With MS2, we obtain for orthorhombic CrNF [Cmmm] a net spin moment of 0.7 μB per atom. Calculations on CoCuAl [P3m1] with SevenNet-0 (machine-learned potential) yield a formation enthalpy of -0.1 eV/atom. With PBE, we obtain for PdIr [P-3m1] (4 + 4 superlattice) a calculated bandgap of 0.0 eV. Calculations on triclinic Pt3PdSi2Ge2 [P1] (2 + 2 superlattice) with PET-OMat-S (machine-learned potential) yield a VRH shear modulus G of 50.81 GPa and a polycrystalline Young's modulus (Hill) of 136.6 GPa.